First-principles data

Formula	Symmetry	Functional	Remark	Result
sodium scandium oxide NaScO$_{2}$	C2/c	r2SCAN meta-GGA	-	formation energy from the elements -3.1 eV/atom
45% CdTe-alloyed ZnTe:As (N_As = 10^17 cm⁻³, T$_{growth}$ = 900 °C, anion share = 0)	-	our DFT code (r2SCAN)	-	log10 of the free hole concentration p in cm⁻³ 17.40; log10 of the solubility limit in cm⁻³ 20.05; dopant supersaturation -1.30 eV
yttrium oxide bromide (YOBr)	R$\bar{3}$m	r2SCAN meta-GGA	-	total magnetic moment per atom 0.0 μB/atom
platinum lead bismuth antimonide Pt$_{2}$PbBi$_{2}$Sb	Pm	r2SCAN+rVV10	-	mean atomic volume 25 Å³ per atom
GaN: GaN with 1 Mg, 2 O and 1 H added, and 1 N removed, in charge state −2, structure cdf3bb	-	r2SCAN meta-GGA	-	energy relative to the initial configuration -3.11 eV
Ca3 H2 La8 N9(001) surface	C2/m	r2SCAN+rVV10	-	work function 1.7 eV
(P, O)-codoped GaSe (10^18.65 and 10^16 cm⁻³, respectively) grown at 400 °C and an anion share of 1	-	HSE06 defect and phase energies in mass-action equilibrium	-	dopant supersaturation 0.886 eV
Ba2Rh	P-3m1	DFT (PBE)	-	calculated bandgap 0.0 eV
sodium iron oxide NaFe$_{2}$O$_{4}$	P$\bar{1}$	r2SCAN+U	-	mean atomic volume 12 Å³ per atom
NaTh$_{4}$Ni$_{4}$ intermetallic	Pmmn	r2SCAN+rVV10	-	maximum on-site magnetic moment 0.09 Bohr magnetons; net magnetization 0.04 T; absolute value of the spin polarization at E$_{F}$ 0.0 %; FM stabilisation energy against the most favourable competing order 0.0 meV per magnetic atom
niobium-doped WS$_{2}$ with a dopant concentration of 10^20.3 cm⁻³, grown at 1100 °C and anion share 0.7	-	our DFT code (r2SCAN)	in holes, at the solubility limit	log10 doping limit (cm⁻³) 20.81
Cs4IBr3	P4/mmm	r2SCAN+rVV10	-	hole self-trapping energy 0.54 eV; STH level depth 1.77 eV; hole polaron hopping barrier 0.13 eV
as-grown cubic BN with 10^20 cm⁻³ Be doping (growth conditions: 1400 °C, anion share 1)	-	VASP (PBEsol with hybrid band edges)	-	log10 of the free hole concentration p in cm⁻³ 15.53; log10 of the compensating charge density in cm⁻³ 19.38; dopant supersaturation 1.13 eV
yttrium plutonium oxide YPuO$_{4}$	P4/mmm	r2SCAN meta-GGA	the magnetic order is undecided	total magnetic moment per atom 0.5 μB/atom
CHA-SiGeO$_{4}$ (0 CH$_{2}$ bridges)	-	our DFT code (PBE-D4)	-	static relative permittivity 3.61; H$_{2}$O binding strength 39.7 kJ mol⁻¹; density 2.13 g/cc
CuScO$_{2}$ grown in a hydrogen ambient (10^−1.5 bar, 1100 °C, anion share 0.53, Cu share 1) with Mg at a doping level of 10^18 cm⁻³ and given a post-growth anneal at 925 °C	-	VASP (PBEsol)	hydrogen from H2 or its compound with the anion, whichever gives it the lower chemical potential	acceptor ionisation energy 0.256 eV
Bi1 Cd1 I1 O2	Amm2	HSE06+D3	-	mean atomic volume 21 Å³ per atom
F5 Sb1 Sr1	Pbcm	HSE06 hybrid DFT	-	calculated lowest direct bandgap 6.33 eV; calculated band-gap energy (incl. SOC) 6.13 eV
potassium lithium oxide KLi$_{3}$O$_{2}$	P$\bar{3}$m1	r2SCAN+rVV10	-	formation energy from the elements -1.7 eV/atom
AlSb grown cation-first on GaSb that is strained by +1.5%	-	DFT (PBEsol)	-	absolute strain in the barrier layer 0.742 %
NaPdSb	F-43m	r2SCAN meta-GGA	-	mean atomic volume 22 Å³ per atom
hexagonal 4H-SiC grown at T = 2175 °C (anion share 1) and doped to 10^19.5 cm⁻³ with beryllium and to 10^19.5 cm⁻³ with nitrogen	-	VASP (PBEsol)	-	acceptor ionisation energy 0.251 eV; log10 of the solubility limit in cm⁻³ 19.18; dopant supersaturation 0.115 eV
lanthanum lead boride La$_{3}$PbB	Pm$\bar{3}$m	r2SCAN meta-GGA	-	formation energy from the elements -0.4 eV/atom
thallium cadmium chloride Tl$_{2}$Cd$_{3}$Cl$_{8}$	R$\bar{3}$m	r2SCAN+rVV10	-	mean atomic volume 29 Å³ per atom